Calculated properties

ordered Hg0.25Cd0.75Te (I-42m), (110) facet, outermost layer HgCdTe2, subsurface Cd2Te2, from the bulk band edges by r2SCAN+rVV10 -> electron affinity 4.69 eV
lithium hexahydroxostannate (P2_1/c), (011) facet, outermost layer half a layer of H, subsurface Li, from the bulk band edges by hybrid DFT (HSE06) -> electron affinity 1.46 eV
indium telluride chloride (P2_1/c), (110) facet, outermost layer Cl, subsurface TeCl, from the bulk band edges by hybrid DFT (HSE06) -> electron affinity 4.46 eV
BaIn2P2 (P2_1/m), (001) facet, outermost layer Ba, subsurface In, from the bulk band edges by hybrid DFT (HSE06) -> electron affinity 2.66 eV
ordered GeTe0.5Se0.5 (Pmc2_1), (110) facet, outermost layer Ge2TeSe, subsurface Ge2TeSe, from the bulk band edges by r2SCAN+rVV10 -> electron affinity 4.07 eV
magnesium orthosilicate (P-3m1), (10-10) facet, outermost layer half a layer of Mg, subsurface 2 O, from the bulk band edges by hybrid DFT (HSE06) -> electron affinity -0.72 eV
BaPd2O3 (I4_1/amd), (110) facet, outermost layer half a layer of Pd, subsurface BaO3, from the bulk band edges by DFT (r2SCAN) -> electron affinity 3.39 eV
Ba2Sr2Bi2O (I4/mmm), (100) facet, outermost layer Ba2Sr2Bi2O, subsurface Ba2Sr2Bi2O, from the bulk band edges by hybrid DFT (HSE06) -> electron affinity 2.32 eV
Mn(PO4)F (P-1), (100) facet, outermost layer half a layer of Mn, subsurface F, from the bulk band edges by hybrid DFT (HSE06) -> electron affinity 7.02 eV
YAgTe2 (P3m1), (10-12) facet, outermost layer Te, subsurface Y, from the bulk band edges by hybrid DFT (HSE06) -> electron affinity 3.63 eV
TeSe2 (C2/m), (100) facet, outermost layer Se, subsurface Te, from the bulk band edges by hybrid DFT (HSE06) -> electron affinity 4.13 eV
NaPb2IO6 (P2_1/c), (100) facet, outermost layer half a layer of Na, subsurface O, from the bulk band edges by DFT (r2SCAN) -> electron affinity 1.67 eV
DyFeO3 orthoferrite, (121) facet, outermost layer O, subsurface 2 O, O and O, from the bulk band edges by hybrid DFT (HSE06) (remark: 4f levels left out) -> electron affinity 3.53 eV
CsOH·3H2O (P2_1/c), (10-1) facet, outermost layer H, subsurface CsH, from the bulk band edges by r2SCAN+rVV10 -> electron affinity 0.66 eV
LaTa3O9 (Pnma), (010) facet, outermost layer half a layer of LaO3, subsurface 2 O, from the bulk band edges by hybrid DFT (HSE06) -> electron affinity 2.99 eV
Ca4HfN4 (P-1), (01-1) surface, ending in Ca over N, from the bulk band edges by DFT (r2SCAN) -> electron affinity 0.83 eV
pyroxene-type BiGaO3, (001) facet, outermost layer half a layer of O, subsurface Ga, from the bulk band edges by DFT (r2SCAN) -> electron affinity 4.18 eV
Zn2Si2AsP3 (C2), (11-1) facet, outermost layer ZnSiAsP, subsurface SiP, from the bulk band edges by hybrid DFT (HSE06) -> electron affinity 3.88 eV
Ba2CrNbO6 (P6_3/mmc), (11-22) facet, outermost layer O (out of BaO3), subsurface half a layer of BaO, O, Nb, BaO2 (out of BaO3), Cr, BaO3, Cr, BaO3, Nb, O, BaO, O, Nb, BaO3 and Cr, from the bulk band edges by r2SCAN+U -> electron affinity 2.53 eV
double perovskite strontium nickel tungstate (I4/m), (001) facet, outermost layer Sr2O2, subsurface NiWO4, from the bulk band edges by hybrid DFT (HSE06) -> electron affinity 0.65 eV
3R-LaCuO2, (11-20) facet, outermost layer LaCuO2, subsurface LaCuO2, from the bulk band edges by hybrid DFT (HSE06) -> electron affinity 0.86 eV
Gd11Y5O24 (C2), (21-1) facet, outermost layer 3 O, subsurface 3 O, 3 O, 3 O and Gd5Y, from the bulk band edges by DFT (r2SCAN) -> electron affinity 1.76 eV
SrFe(PO4)F2 (P2_1/c), (001) facet, outermost layer O, subsurface O (out of SrPO), F, SrP (out of SrPO) and O2F, from the bulk band edges by hybrid DFT (HSE06) -> electron affinity 4.81 eV
SrVO2(PO4) (P2_1/c), (100) facet, outermost layer O, subsurface O and VP, from the bulk band edges by hybrid DFT (HSE06) -> electron affinity 5.30 eV
Al2(SO4)(OH)3Cl·6H2O (C2/c), (11-1) surface, ending in O (out of OH2) over H, 2 H (out of OH2) and H, from the bulk band edges by r2SCAN+rVV10 -> electron affinity 1.79 eV
γ-copper molybdate (P-1), (010) facet, outermost layer O, subsurface MoO, Cu, O, O and O, from the bulk band edges by DFT (r2SCAN) -> electron affinity 5.98 eV
dolerophanite (copper oxysulfate), (10-1) facet, outermost layer O, subsurface O and Cu, from the bulk band edges by hybrid DFT (HSE06) -> electron affinity 4.98 eV
Rb2Zn3S4 (Ibam), (001) surface, ending in half a plane of Rb over 2 S, from the bulk band edges by hybrid DFT (HSE06) -> electron affinity -0.60 eV
Al10Ge2O19 (Cmc2_1), (010) facet, outermost layer AlO2, subsurface Al, from the bulk band edges by hybrid DFT (HSE06) -> electron affinity 4.52 eV
Tb3Si2S8I (C2/c), (110) facet, outermost layer I, subsurface Tb, from the bulk band edges by DFT (r2SCAN) (remark: 4f levels left out) -> electron affinity 3.77 eV
Ca3AlSb3 (Pnma), (100) surface, ending in Sb over Ca, from the bulk band edges by hybrid DFT (HSE06) -> electron affinity 2.98 eV
KZnAs (P6_3/mmc), (11-20) facet, outermost layer KZnAs, subsurface KZnAs, from the bulk band edges by hybrid DFT (HSE06) -> electron affinity 2.74 eV